Task: estimate the r²SCAN+rVV10 result for the (011) surface of LiIn3GaP3TeS in Imm2.
Answer: E_surf 0.7 J/m^2

Q: What does r²SCAN+U give for tetragonal NiBi₂O₄ in P4/ncc, tetragonal?
A: The volumetric mass density is 8.78 g/cc.